Simulation summary

With r2SCAN+rVV10, we obtain for Mg3Si4O12 [No. 9] a bulk over shear modulus of 2.28, a longitudinal sound speed of 6.42 km/s, a transverse sound speed of 3.38 km/s, a mean sound speed of 3.78 km/s, a Debye temperature of 491 K and a minimum lattice thermal conductivity of 1.4 W/(m K).

Calculations on Ca2RuAuN [P4/mmm] with r2SCAN (remark: metallic, and in good metals electrons carry most of the heat) yield a bulk over shear modulus of 2.02, a longitudinal sound speed of 4.63 km/s, a transverse sound speed of 2.53 km/s, a mean sound speed of 2.82 km/s, a Debye temperature of 315 K and a minimum lattice thermal conductivity of 0.76 W/(m K).

Calculations on In3Ag2PdY3 [No. 189] with r2SCAN (remark: metallic, and in good metals electrons carry most of the heat) yield a bulk over shear modulus of 2.10, a longitudinal sound speed of 4.25 km/s, a transverse sound speed of 2.29 km/s, a mean sound speed of 2.56 km/s, a Debye temperature of 269 K and a minimum lattice thermal conductivity of 0.61 W/(m K).

Calculations on Zn2NiSr [No. 160] with r2SCAN (remark: metallic, and in good metals electrons carry most of the heat) yield a bulk over shear modulus of 2.49, a longitudinal sound speed of 4.02 km/s, a transverse sound speed of 2.06 km/s, a mean sound speed of 2.30 km/s, a Debye temperature of 249 K and a minimum lattice thermal conductivity of 0.60 W/(m K).

With r2SCAN+rVV10, we obtain for AuAg3Ba8 [No. 166] (remark: metallic, and in good metals electrons carry most of the heat) a bulk over shear modulus of 2.15, a longitudinal sound speed of 2.08 km/s, a transverse sound speed of 1.11 km/s, a mean sound speed of 1.24 km/s, a Debye temperature of 101 K and a minimum lattice thermal conductivity of 0.18 W/(m K).

With r2SCAN, we obtain for Pt3BaP2 [No. 12] a bulk over shear modulus of 3.62, a longitudinal sound speed of 3.81 km/s, a transverse sound speed of 1.71 km/s, a mean sound speed of 1.93 km/s, a Debye temperature of 211 K and a minimum lattice thermal conductivity of 0.54 W/(m K).

With r2SCAN, we obtain for AuPd6Ba2B [No. 166] (remark: metallic, and in good metals electrons carry most of the heat) a bulk over shear modulus of 2.90, a longitudinal sound speed of 3.79 km/s, a transverse sound speed of 1.84 km/s, a mean sound speed of 2.07 km/s, a Debye temperature of 227 K and a minimum lattice thermal conductivity of 0.56 W/(m K).

Calculations on Sr5Si3 [I4/mcm] with r2SCAN (remark: metallic, and in good metals electrons carry most of the heat) yield a bulk over shear modulus of 1.43, a longitudinal sound speed of 4.43 km/s, a transverse sound speed of 2.67 km/s, a mean sound speed of 2.95 km/s, a Debye temperature of 275 K and a minimum lattice thermal conductivity of 0.53 W/(m K).

With r2SCAN, we obtain for FeCo3S4 [No. 215] a bulk over shear modulus of 1.51, a longitudinal sound speed of 4.52 km/s, a transverse sound speed of 2.68 km/s, a mean sound speed of 2.97 km/s, a Debye temperature of 336 K and a minimum lattice thermal conductivity of 0.80 W/(m K).

With r2SCAN, we obtain for Al4InCo [No. 51] (remark: metallic, and in good metals electrons carry most of the heat) a bulk over shear modulus of 1.97, a longitudinal sound speed of 5.85 km/s, a transverse sound speed of 3.22 km/s, a mean sound speed of 3.59 km/s, a Debye temperature of 420 K and a minimum lattice thermal conductivity of 1.1 W/(m K).

Calculations on Y3ScAl4 [P4/mmm] with r2SCAN (remark: metallic, and in good metals electrons carry most of the heat) yield a bulk over shear modulus of 1.67, a longitudinal sound speed of 5.64 km/s, a transverse sound speed of 3.26 km/s, a mean sound speed of 3.62 km/s, a Debye temperature of 382 K and a minimum lattice thermal conductivity of 0.85 W/(m K).

With r2SCAN, we obtain for NiMg4Y [No. 51] (remark: metallic, and in good metals electrons carry most of the heat) a bulk over shear modulus of 1.85, a longitudinal sound speed of 5.34 km/s, a transverse sound speed of 2.99 km/s, a mean sound speed of 3.33 km/s, a Debye temperature of 357 K and a minimum lattice thermal conductivity of 0.82 W/(m K).

Calculations on Mg3K4H10 [No. 139] with r2SCAN yield a bulk over shear modulus of 1.22, a longitudinal sound speed of 6.15 km/s, a transverse sound speed of 3.85 km/s, a mean sound speed of 4.24 km/s, a Debye temperature of 525 K and a minimum lattice thermal conductivity of 1.3 W/(m K).

With r2SCAN, we obtain for K2TiB2O6 [No. 166] a bulk over shear modulus of 2.07, a longitudinal sound speed of 6.89 km/s, a transverse sound speed of 3.73 km/s, a mean sound speed of 4.17 km/s, a Debye temperature of 545 K and a minimum lattice thermal conductivity of 1.5 W/(m K).

Calculations on ordered Mg0.75Zn0.25Se [No. 215] with r2SCAN+rVV10 yield a bulk over shear modulus of 2.83, a longitudinal sound speed of 4.62 km/s, a transverse sound speed of 2.26 km/s, a mean sound speed of 2.54 km/s, a Debye temperature of 258 K and a minimum lattice thermal conductivity of 0.59 W/(m K).

Calculations on Y10Ge3Te3 [No. 189] with r2SCAN (remark: metallic, and in good metals electrons carry most of the heat) yield a bulk over shear modulus of 1.68, a longitudinal sound speed of 4.60 km/s, a transverse sound speed of 2.65 km/s, a mean sound speed of 2.94 km/s, a Debye temperature of 295 K and a minimum lattice thermal conductivity of 0.63 W/(m K).

With r2SCAN+U, we obtain for FeBa2As2O6 [No. 12] a bulk over shear modulus of 2.71, a longitudinal sound speed of 3.51 km/s, a transverse sound speed of 1.75 km/s, a mean sound speed of 1.96 km/s, a Debye temperature of 222 K and a minimum lattice thermal conductivity of 0.56 W/(m K).

Calculations on MnTlF4 [No. 15] with r2SCAN+U yield a bulk over shear modulus of 2.33, a longitudinal sound speed of 3.11 km/s, a transverse sound speed of 1.62 km/s, a mean sound speed of 1.82 km/s, a Debye temperature of 219 K and a minimum lattice thermal conductivity of 0.58 W/(m K).

Calculations on AuRhNiTi [No. 47] with r2SCAN (remark: metallic, and in good metals electrons carry most of the heat) yield a bulk over shear modulus of 2.07, a longitudinal sound speed of 5.39 km/s, a transverse sound speed of 2.92 km/s, a mean sound speed of 3.26 km/s, a Debye temperature of 403 K and a minimum lattice thermal conductivity of 1.1 W/(m K).

Calculations on Al2GaMg [No. 123] with r2SCAN (remark: metallic, and in good metals electrons carry most of the heat) yield a bulk over shear modulus of 1.99, a longitudinal sound speed of 5.64 km/s, a transverse sound speed of 3.09 km/s, a mean sound speed of 3.45 km/s, a Debye temperature of 397 K and a minimum lattice thermal conductivity of 0.99 W/(m K).

With r2SCAN, we obtain for Nb4BC2 [Cmcm] (remark: metallic, and in good metals electrons carry most of the heat) a bulk over shear modulus of 1.86, a longitudinal sound speed of 7.66 km/s, a transverse sound speed of 4.29 km/s, a mean sound speed of 4.77 km/s, a Debye temperature of 610 K and a minimum lattice thermal conductivity of 1.7 W/(m K).

With r2SCAN, we obtain for CrV2Ge [No. 131] (remark: metallic, and in good metals electrons carry most of the heat) a bulk over shear modulus of 1.44, a longitudinal sound speed of 6.49 km/s, a transverse sound speed of 3.89 km/s, a mean sound speed of 4.30 km/s, a Debye temperature of 546 K and a minimum lattice thermal conductivity of 1.4 W/(m K).

Calculations on Zr2FeCoIr2Al2 [P-4m2] with r2SCAN (remark: metallic, and in good metals electrons carry most of the heat) yield a bulk over shear modulus of 1.93, a longitudinal sound speed of 5.71 km/s, a transverse sound speed of 3.16 km/s, a mean sound speed of 3.52 km/s, a Debye temperature of 426 K and a minimum lattice thermal conductivity of 1.1 W/(m K).

Calculations on K3P11 [No. 60] with r2SCAN+rVV10 yield a bulk over shear modulus of 2.79, a longitudinal sound speed of 3.38 km/s, a transverse sound speed of 1.67 km/s, a mean sound speed of 1.87 km/s, a Debye temperature of 187 K and a minimum lattice thermal conductivity of 0.42 W/(m K).